Task: estimate the r²SCAN-L result for YPd₂Al₃ (P6/mmm) (on the lattice of UPd2Al3).
Answer: average DOS within approximately ±0.2 eV of the Fermi level 0.432 states/eV per atom